Calculated properties

Formula  Symmetry  Functional  Calculated minimum direct band gap [eV]
B3ON2F  Pnma  HSE06  6.35